NiW4 in I4/m, No. 87, -1% biaxial strain in the (001) plane
functional: GGA-PBEsol
calculated electronic band gap: 0.00 eV

Ga2F3 in C2/m, No. 12
functional: GW (G0W0@r2SCAN)
calculated electronic band gap: 3.91 eV

Au3Pt5Co2Fe2 in Cm, No. 8
functional: EAM (force field)
average volume per atom: 14.0 Å3/atom

ordered In0.5Al0.5Sb0.25As0.75 in P3m1, No. 156
functional: r²SCAN
electron band mass: 0.07 m_0

AgCu in Pmma, No. 51
functional: HSE
remark: doubtful: it includes the strain energy of another functional's geometry
E_f: 0.08 eV/atom

isoferroplatinum (Pt3Fe)
functional: r²SCAN
remark: not the ground state
density of states within about 0.2 eV of the Fermi energy: 0.582 states/eV per atom
average band velocity magnitude at E_F: 4.882 10⁵ m/s
degree of spin polarisation around E_F: -11.63 %
maximum local spin moment: 3.651 μ_B
lab value: ordered moment 3.3 μB (for Fe)

Ge3S5Se in R3
functional: rMS-RPBEl
directional harmonic mean hole mass ⟨1/m_h*⟩⁻¹: 0.498 m_0

Al2CoSr2O6 in C2/m, No. 12
functional: r²SCAN
E_f: -2.58 eV/atom